rhombohedral Co$_4$Cu (R$\bar{3}$m); DFT (PBEsol); bulk elastic modulus: 223 GPa
B-tantala, point defect Mo$_\text{Ta}$, doped with 25% molybdenum; mBJ; total spin magnetic moment of the cell: 1 Bohr magnetons; largest local spin magnetic moment μ$_{spin}$: 0.839 Bohr magnetons
tetragonal RhCo$_2$ (P4/nmm); SevenNet-l3i5 (machine-learned potential); VRH shear modulus G: 103.6 GPa; polycrystalline Young's modulus (Hill): 273.4 GPa; elastic modulus C$_{11}$: 358.6 GPa; elastic modulus C$_{12}$: 140.4 GPa; elastic modulus C$_{13}$: 239.9 GPa; elastic modulus C$_{33}$: 362.9 GPa
tetragonal Ti$_2$Co$_2$Ni$_2$GaAl (P$\bar{4}$m2), point defect V$_\text{Co}$[0], 32 atoms per supercell, pure elements as reference; r²SCAN+rVV10 (remark: doubtful: it includes the strain energy of another functional's geometry); E$_{form}$: 1.0 eV
vacancy-ordered double perovskite rubidium hexachlorozirconate, (111) facet, 17.5 Å slab; DFT-LDA; ionisation energy: 7.1 eV
monoclinic MgCdZnTe$_3$ (Cm); DFT (PBEsol); minimum optical phonon frequency ω$_{min}$ at the Γ point (imaginary modes negative): 40.13 cm^-1
rock-salt SrS (Fm-3m); DFT (PBEsol); bulk elastic modulus: 53 GPa; vs observed: bulk modulus = 58 GPa
monoclinic SrAsH (P2$_1$/m), point defect Si$_\text{As}$, 1 out of 16; r2SCAN meta-GGA; total spin magnetic moment of the cell: 1 Bohr magnetons; largest local spin magnetic moment μ$_{spin}$: 0.067 Bohr magnetons